r2SCAN meta-GGA predicts that SnIn6Ba2 (space group P-3m1, No. 164) has an absolute value of eQV_zz/h at the indium nucleus of 168 MHz, a frequency of the uppermost In NQR line of 26.9 MHz, a main component Vzz of the EFG tensor at Sn of -2.06 ×10²¹ V/m² and an electric field gradient asymmetry η at the tin nucleus of 0.00.
r²SCAN shifted to the HSE06 gap gives MgFr2F4 (space group I4/mmm, No. 139) a direct absorption edge (α = 1 μm⁻¹) of 7.61 eV, a calculated optical absorption onset relative to Eg of 0.10 eV, a direct absorption edge (α = 10 μm⁻¹) of 8.49 eV, an optical absorption coefficient for vertical transitions at a wavelength of 589 nm of 0.00 per μm and an ideal solar cell efficiency for a 0.5 μm thick absorber with direct absorption only of 0.0 %.
r2SCAN meta-GGA predicts that HfCrIn5 (space group P4/mmm) has a volume of 22.3 Å^3/atom.
r2SCAN meta-GGA predicts that Ti3Li4S8 (space group R-3m, No. 166) has an effective mass of electrons in the (001) plane of 0.47 m₀ and a me* along c of 4.7 m₀.
r2SCAN meta-GGA gives AgY2Si (space group Amm2, No. 38) a calculated energy band gap of 0.00 eV.
r2SCAN meta-GGA predicts that TiRh2Pt5 (space group Pbam) has a colour parameter L* of 88, an a* value of 0.00, a CIE 1976 b* coordinate of 0.00 and a C*ab of 0.00.
r2SCAN meta-GGA gives ZrHf3N2 (space group P-3m1, No. 164) a ρλ along the worst axis of 15.6 ×10⁻¹⁶ Ω m².
HSE06 hybrid DFT gives NpBa2Cs3Se6 (space group C2/m, No. 12) a calculated energy band gap of 1.33 eV.
r²SCAN+rVV10 predicts that MnTeSe (space group P3m1) has a bulk elastic modulus of 39 GPa.
r2SCAN meta-GGA predicts that InBi3Na4S8 (space group R-3m, No. 166) has a first-neighbor distance r(In–S) of 2.69 angstrom, a first-neighbor distance r(Bi–S) of 2.82 angstrom and a first-neighbor distance r(Na–S) of 2.89 angstrom.
r2SCAN meta-GGA predicts that Y4GePS2 (space group P2/m, No. 10) has a ħω_p (intraband, unscreened) of 3.88 eV, a lowest volume plasmon energy Ep of 16.64 eV, a solar absorptivity of the opaque material of 63 %, a visible light transmission (VLT) through a 10 nm film of 51 %, an energy width ΔE of the hyperbolic window of 0.00 eV and an avg. Im ε_inter for λ from 800 to 2500 nm of 3.1.
r2SCAN meta-GGA gives AuHf3C (space group Cmcm, No. 63) a colour parameter L* of 76, an a* value of 0.00, a CIE 1976 b* coordinate of 11 and a C*ab of 11.
HSE06 hybrid DFT predicts that NiZnMg30O32 (space group P4/mmm, No. 123) has a maximum absolute local magnetic moment on Ni (atomic-sphere integration) of 1.71 Bohr magnetons.
r²SCAN+U shifted to the HSE06 gap predicts that MnFrF3 (space group Pm-3m, No. 221) has a long-wavelength index of refraction of 1.63, an ε∞ of 2.64, a n(589 nm) of 1.64, a V-number of 72, a direct absorption edge (α = 1 μm⁻¹) of 6.96 eV and a calculated optical absorption onset relative to Eg of 1.11 eV.
r2SCAN meta-GGA gives PtRhNb14 (space group Cmmm, No. 65) an optical dielectric constant (real part, 633 nm) of -12 and an ε2 at 633 nm of 27.
r2SCAN meta-GGA predicts that CaRuIrC2 (space group I-4m2) has a shear modulus G of 47.3 GPa, an elastic modulus (E) of 127 GPa, a Poisson's ratio ν of 0.34, a mass density of 8.33 g/cm3, a bulk modulus (K) of 115 GPa and a universal anisotropy index A^U of 12.